Simulation summary

Task: estimate the GW (G₀W₀@r²SCAN) result for Ba2HfS6Zr (P4mm, no. 99).
Answer: theoretical bandgap 1.52 eV

Q: What does r²SCAN give for a hafnium substitutional on niobium in Cr3Si-type Nb3Si (sublattice concentration 1/24)?
A: The a is 5.110 Å, the average distance from the impurity site to the 14 nearest atoms is 2.993 Å and the atomic volume change ΔΩ/Ω_0 is 0.658 %.

Q: What does BEEF-vdW give for the Ge6Nb2Ta (0 0 1) surface (C222, no. 21) (6.7-Å-thick slab)?
A: The theoretical bandgap is 0.00 eV.

Q: What does HSE06 give for H2LiNaSe2 (Pnn2, no. 34)?
A: The electron effective mass is 0.39 mₑ.

Q: What does PBEsol give for a manganese substitutional on silicon (next to 6 Co and 3 Ti) in CoSiTi (P-62m, no. 189) (sublattice concentration 1/9)?
A: The a is 5.948 Å, the lattice constant c is 3.691 Å, the average distance from the impurity site to the 9 nearest atoms is 2.383 Å and the atomic volume change ΔΩ/Ω_0 is 0.012 %.

Q: What does optB88-vdW give for the (010) surface of La2CoPtO6 (P21/c) (11.6 Å film)?
A: The electron affinity is 4.85 eV.

Task: estimate the HISS result for the AuRb3Sn4 (1 0 0) surface (Pmmn, no. 59) (14.1-Å-thick slab).
Answer: ionization energy 3.42 eV

Q: What does HSE06 give for O5PRh (C2/c, no. 15) (remark: doubtful: the run may have ended in a false, metastable or unconverged electronic or spin state)?
A: The electronic DOS in a window of about ±0.4 eV centered on the Fermi energy is 0.162 states/eV per atom and the near-E_F spin polarization is -98.03 %.

Task: estimate the rev-vdW-DF2 result for GeSb2Sc2SnTe8 (Pm, no. 6).
Answer: hole effective mass (harmonic mean over directions) 0.246 mₑ and energy of mixing ΔE_mix (reference states: ScSnSbTe4 and ScGeSbTe4, both in space group R3m) 2.766 meV/atom

Q: What does HSE12s give for the AlTa5W4 (1 1 0) surface (P4/mmm, no. 123) (9.2-Å-thick slab) (remark: doubtful)?
A: The electronic DOS in a window of about ±0.2 eV centered on the Fermi energy is 0.569 states/eV per atom.

Task: estimate the TM result for Ag2CaS2 (P-3m1, no. 164) (remark: doubtful: it includes the strain energy of another functional's geometry).
Answer: E_f -0.90 eV/atom

Task: estimate the LDA result for Sb substituting for Ge in BaAuGe (P213) (1 in 8).
Answer: electronic DOS in a window of about ±0.4 eV centered on the Fermi energy 0.478 states/eV per atom